Calculated properties

r2SCAN run on amorphous In-Ga mixed oxide with a molar In-to-Ga ratio of 1:5, In atom (bonded to 5 O; 3.90 Å from the defect) at interstitial H (charge -1; as a hydroxyl; nearest metals Ga at 2.3 Å, Ga at 2.5 Å, Ga at 2.6 Å, Ga at 2.7 Å and Ga at 2.9 Å) (remark: not checked against measurements; a learned potential made the glass; metals trap two of the electrons, and in HSE06 such forms are almost never as stable as charge +1; includes a lasting rearrangement of the glass; without the cell's charged background, about 0.2 eV higher per unit of positive charge; with the core hole its sign may differ) finished: In 1s binding energy shift in the initial-state approximation, relative to the In mean in the pristine film = -0.01 eV, In 1s BE shift (initial state only, same atom, defective minus pristine) = -0.24 eV
ωB97M-V//r²SCAN+rVV10 run on NO on clean Cu2O(111), 0.81 intact molecules per nm² (remark: not checked against measurements; distant slab atoms move, so it may depend on the cell's size; the surface is metastable, as it has a lower form) finished: E_slab+ads − E_slab − E_ads,free = -0.69 eV
binary-encounter-Bethe (BEB) theory on G0W0 levels//ωB97X-D3(BJ) run on gaseous Nb(OMe), name: methoxoniobium (remark: not checked against measurements) finished: electron-impact TICS at 50 eV = 12.0 Å², electron-impact TICS at 70 eV = 12.2 Å², electron-impact TICS at 100 eV = 11.7 Å², electron-impact TICS at 200 eV = 9.12 Å², electron-impact TICS at 500 eV = 5.32 Å², electron-impact TICS at 1000 eV = 3.22 Å²
HSE06 on r²SCAN geometries run on amorphous In-Ga-Zn-O (In:Ga:Zn = 10:1:1), H atom (of a hydroxyl; nearest O at 0.989 and 1.79 Å; its O has In at 2.14 Å (which has 6 O), In at 2.25 Å (6 O), In at 2.30 Å (6 O)) at interstitial H (charge +1; as a hydroxyl; nearest metals In at 2.4 Å, In at 2.6 Å, In at 2.7 Å, In at 2.8 Å and In at 3.1 Å) (remark: such values missed their lab check, which had only other elements; a learned potential made the glass) finished: quadrupolar coupling C_Q(²H) = 0.227 MHz, η (EFG) = 0.06
optB88-vdW//rev-vdW-DF2 run on CH2C(CH2)N on Al/Cu-terminated η2-CuAl(001) (axis setting b < c < a) (remark: the same calculation in rev-vdW-DF2 missed its lab check) finished: energy of formation from CH4(g), NH3(g) and H2(g) = 1.94 eV
optB88-vdW//rev-vdW-DF2 run on reaction SiH3CH3* → CH3* + SiH3* on Si-terminated CoSi2(111) precovered with 3.4 (EtCp) per nm², 1.49 nm² of surface per periodic cell (remark: the same calculation in rev-vdW-DF2 missed its lab check on clean surfaces' barriers; the layer has a lower arrangement that the search missed; only an estimate, as no saddle converged) finished: activation barrier relative to the adsorbed reactant = 3.29 eV, saddle-point energy with respect to the gaseous reactant = 2.86 eV
PBE0-D3(BJ)//ωB97X-D3(BJ) run on gas-phase dissociative electron attachment e⁻ + Co(NH2)(iPr-amd) → Co(iPr-amd)⁻ + NH2, iPr-amd: N,N'-diisopropylacetamidinato (remark: not checked against measurements; a ground state's spin is unsure) finished: thermodynamic energy threshold E_thr at 0 K = 3.15 eV
CCSD(T)//ωB97X-D3(BJ) run on gas-phase dissociative electron attachment e⁻ + P(SMe)3 → P(SMe)2 + SMe⁻ (remark: not checked against measurements) finished: thermodynamic energy threshold E_thr at 0 K = 0.81 eV